DFT results

PoTeSe in P3̄m1, no. 164, start: HSE06 by G0W0 from HSE06 with spin-orbit coupling -> G₀W₀ margin of the topological class 0.25 eV, E_inv (G0W0, negative for inverted bands) -0.27 eV
Cu₂RuO₄ (copper ruthenium oxide) in P3̄m1, no. 164 by DFT (r2SCAN) -> largest atomic magnetic moment 0.61 μB, spontaneous magnetization 0.17 T, magnitude of the spin polarization at the Fermi level 55 %, energetic preference for ferromagnetism over the lowest-lying alternative ordering -50 meV per magnetic atom
Zr2CuSi in Pnma by DFT (r2SCAN) -> formation enthalpy -0.61 eV/atom
SrHf₂CoP₄ (strontium hafnium cobalt phosphide) in P2/m, no. 10 by DFT (r2SCAN) -> largest atomic magnetic moment 0.77 μB, spontaneous magnetization 0.00 T, magnitude of the spin polarization at the Fermi level 0.00 %, energetic preference for ferromagnetism over the lowest-lying alternative ordering -23 meV per magnetic atom